crystal & symmetry & method & calculated bandgap energy [eV] \\
\hline
Ti3VC2Sb2 & P3m1, #156 & HSE06 & 0.00 \\
Ga5AlN6 & C222, #21 & r2SCAN0 & 4.54 \\